Simulation summary

PBEsol on HSE06 geometries run on zinc-blende GaAs (F-43m), interstitial C, charge 0, spin 1, about Cs symmetry, nucleus: As with 4 Ga at 2.42 to 2.46 Å, 4.91 Å from the atom with the most spin, mean of 2 alike finished: quadrupole coupling eQVzz/h of ⁷⁵As = 14.7 MHz, net spin on the atom (in its Voronoi cell) = 0.035 electrons